Simulation summary

Q: What does HSE06 give for near-interfacial V_O in an amorphous HfO2/Al2O3 bilayer, both layers amorphous (at a depth of 0.5 Å in amorphous HfO2 from interface 2, with 1 Al and 3 Hf nearest neighbors) (remark: one site in one model; not converged with the cell's size; a lower structure may be missing; this method missed its lab check; includes rebonding)?
A: The ΔQ = (Σ mi ΔR_i²)^½ between charge states +2 and 0 is 27.0 amu^½ Å.